Simulation summary

We ran r2SCAN+rVV10 on InS₃Si (P-31m) and found that its mh (∥ ab) is 2.4 m₀ and its effective mass of holes in the c direction is 0.65 m₀.